Calculated properties

trigonal PbGe2SSe2 (P3m1, No. 156) | PET-MAD-S 1.6 (machine-learned potential) | Hill shear modulus 21.25 GPa | VRH Young's modulus 53.18 GPa | second-order elastic constant C11 81.34 GPa | second-order elastic constant C12 23.21 GPa | second-order elastic constant C13 25.97 GPa | second-order elastic constant C33 34.85 GPa
orthorhombic Ni5B2 (Cmmm, No. 65) | DFT-PBEsol | Hill shear modulus 78.08 GPa | VRH Young's modulus 211.3 GPa | ν (Hill average) 0.353 | longitudinal sound speed in the polycrystalline material 6.428 km/s | vt (polycrystal) 3.062 km/s | Debye temperature (elastic) 493.4 K